We ran r2SCAN+rVV10 on the (001) monoclinic Ca$_2$ZnAsN surface (P2$_1$/m, #11) and found that its E$_{surf}$ is 0.88 J/m².

When the (110) tetragonal KPt$_4$Si$_4$ surface (I422, #97) is calculated with DFT (r2SCAN), the E$_{surf}$ is 1.03 J/m².

When the (201) cubic RhSbSe surface (P2$_1$3, #198) is calculated with DFT (r2SCAN), the E$_{surf}$ is 1.24 J/m².

When the (100) facet of orthorhombic MgMnSiO$_4$ (magnesium manganese orthosilicate) (Pnma, #62) is calculated with r2SCAN+U, the E$_{surf}$ is 0.92 J/m².

When the (101) tetragonal Fe$_8$Al surface (I4/mmm, #139) is calculated with DFT (r2SCAN), the E$_{surf}$ is 2.34 J/m².

We ran DFT (r2SCAN) on the (101) orthorhombic BaCdO$_2$ surface (Pnma, #62) and found that its E$_{surf}$ is 0.78 J/m².

When the (001) tetragonal Mn$_6$FeZnN$_2$ surface (P4/mmm, #123) is calculated with DFT (r2SCAN), the E$_{surf}$ is 1.30 J/m².

When the (111) surface of fcc Ir (Fm-3m) is calculated with r2SCAN+rVV10, the E$_{surf}$ is 2.99 J/m².

When the (10$\bar{1}$3) hexagonal YAg$_2$Zn$_3$ surface (P6/mmm, #191) is calculated with DFT (r2SCAN), the E$_{surf}$ is 1.28 J/m².

We ran DFT (r2SCAN) on the (01$\bar{1}$1) trigonal Lu$_2$CoGa$_3$ surface (P$\bar{3}$m1, #164) and found that its E$_{surf}$ is 1.26 J/m².

When the (10$\bar{1}$2) trigonal Hf$_2$NbMn$_8$Al surface (P3m1, #156) is calculated with DFT (r2SCAN), the E$_{surf}$ is 2.18 J/m².

We ran DFT (r2SCAN) on the (01-12) surface of CaLa2SnO6 (R-3) and found that its E$_{surf}$ is 1.23 J/m².